Task: estimate the DFT (PBEsol) result for NiScNSe [P4/mmm, #123].
Answer: density 5.871 g/cm³, mean distance to the nearest neighbour 2.303 Å, lattice constant a 3.257 Å, lattice constant c 5.241 Å and mean distance from the Se site to its 6 nearest neighbours 2.409 Å

Task: estimate the DFT (PBEsol) result for Au2NiFe [P4mm, #99].
Answer: density 15.02 g/cm³, mean distance to the nearest neighbour 2.553 Å, lattice constant a 2.782 Å, lattice constant c 7.264 Å and mean distance from the Au site to its 12 nearest neighbours 2.806 Å

Task: estimate the DFT (PBEsol) result for D022 Ni3V.
Answer: density 8.758 g/cm³, mean distance to the nearest neighbour 2.461 Å, lattice constant a 3.480 Å, lattice constant c 7.107 Å and mean distance from the Ni site to its 12 nearest neighbours 2.478 Å
As measured, it has a = 3.54, c = 7.22 Å (D0_22).

Q: What does DFT (PBEsol) give for In4Fe5Mn [P4/mmm, #123]?
A: The density is 9.072 g/cm³, the mean distance to the nearest neighbour is 2.604 Å, the lattice constant a is 3.057 Å, the lattice constant c is 15.54 Å and the mean distance from the In site to its first shell of neighbours is 2.815 Å.

Q: What does r²SCAN+D3(BJ) give for Ag2TeCl6 [R-3, #148] (R-3 chemical order, 33% hetero-pairs)?
A: The density is 4.130 g/cm³, the mean distance to the nearest neighbour is 2.598 Å, the lattice constant a is 6.454 Å and the lattice constant c is 37.19 Å.

Task: estimate the hybrid DFT (HSE06) result for Zn2Mg2SeTe3 [P-4m2, #115].
Answer: density 4.495 g/cm³, mean distance to the nearest neighbour 2.654 Å, lattice constant a 4.360 Å, lattice constant c 12.46 Å and mean distance from the Mg site to its 4 nearest neighbours 2.766 Å

Task: estimate the DFT (r2SCAN) result for CrAg5 [C2/m].
Answer: density 9.524 g/cm³, mean distance to the nearest neighbour 2.875 Å, lattice constant a 5.036 Å, lattice constant b 8.641 Å, lattice constant c 5.030 Å and β of the conventional cell 109.6 °

Q: What does r²SCAN+D3(BJ) give for Sn2Zr2S7Se [P3m1, #156]?
A: The density is 4.303 g/cm³, the mean distance to the nearest neighbour is 2.580 Å, the lattice constant a is 3.686 Å, the lattice constant c is 23.73 Å and the mean distance from the Zr site to its 6 nearest neighbours is 2.566 Å.

Task: estimate the DFT (PBEsol) result for Sn7Ni2La3 [Cmmm, #65].
Answer: density 7.886 g/cm³, mean distance to the nearest neighbour 2.769 Å, lattice constant a 4.586 Å, lattice constant b 27.40 Å, lattice constant c 4.574 Å and mean distance from the Ni site to its 5 nearest neighbours 2.512 Å

Task: estimate the DFT (r2SCAN) result for NiCuAl4 [C2/m].
Answer: density 4.679 g/cm³, mean distance to the nearest neighbour 2.597 Å, lattice constant a 8.499 Å, lattice constant b 3.628 Å, lattice constant c 5.611 Å and β of the conventional cell 109.2 °

Q: What does hybrid DFT (HSE06) give for Zn4S2SeTe [Aem2, #39]?
A: The density is 4.851 g/cm³, the mean distance to the nearest neighbour is 2.405 Å, the lattice constant a is 8.043 Å, the lattice constant b is 8.027 Å and the lattice constant c is 11.29 Å.

Q: What does DFT (PBEsol) give for La2SbSe [P4/mmm, #123]?
A: The density is 6.491 g/cm³ and the mean distance to the nearest neighbour is 3.127 Å.

Task: estimate the DFT (r2SCAN) result for SnAuCd [F-43m, #216].
Answer: density 10.08 g/cm³, mean distance to the nearest neighbour 2.840 Å, lattice constant a 6.558 Å and mean distance from the Cd site to its 4 nearest neighbours 2.840 Å

Q: What does hybrid DFT (HSE06) give for BeCd3Zn6S10 [Pm]?
A: The density is 4.213 g/cm³, the mean distance to the nearest neighbour is 2.332 Å, the lattice constant a is 6.756 Å, the lattice constant b is 3.871 Å, the lattice constant c is 16.11 Å and the β of the conventional cell is 97.84 °.

Task: estimate the DFT (r2SCAN) result for NbBaS3 [Pm-3m, #221] (ε_biax = +0.5% in the (001) plane).
Answer: density 4.644 g/cm³, mean distance to the nearest neighbour 2.642 Å, shortest distance from S to its first shell of neighbours 2.429 Å, longest distance from S to its first shell of neighbours 2.451 Å and strain normal to the (001) plane -0.389 %

Task: estimate the DFT (r2SCAN) result for CrTiNb2N4 [Imma, #74].
Answer: density 7.079 g/cm³, mean distance to the nearest neighbour 2.123 Å, lattice constant a 6.085 Å, lattice constant b 6.109 Å, lattice constant c 8.625 Å and mean distance from the Nb site to its 6 nearest neighbours 2.210 Å